Simulation summary

formula, system, method, remark, result
Ti3AlC(001)/m-HfO2(001)/Ti3AlC(001) MIM structure, "Ti atom (bonded to 1 N at 2.08 Å, 1 O at 2.47 Å and 4 Al at 2.73 to 3.03 Å; bonded to the added N; in the electrode's outer plane) at N on C's site (2.1 Å into the electrode from the electrode's outer plane) in a stack", PBEsol ΔSCF on r²SCAN geometries, atoms' shifts narrowly missed their lab check; one small model of the interface; the stack's own moments are left out, Ti 2p BE shift vs. the same atom without the defect -0.08 eV; ΔE_B^initial(Ti 2p) vs. the same atom without the defect -0.04 eV; contribution of final-state screening to the titanium 2p XPS shift compared with the same atom without the defect -0.04 eV
m-HfO2(010) with TiN(001) top and bottom electrodes, "Ti atom (bonded to 1 O at 2.04 Å, 1 C at 2.07 Å and 4 N at 2.08 to 2.26 Å; bonded to the added C; in the electrode's outer plane) at C on N's site (in the electrode's outer plane) in a stack", LAK ΔSCF on r²SCAN geometries, "atoms' shifts narrowly missed their lab check; one small model of the interface; the stack has a lower, rebuilt form", Ti 2p BE shift vs. the same atom without the defect -0.07 eV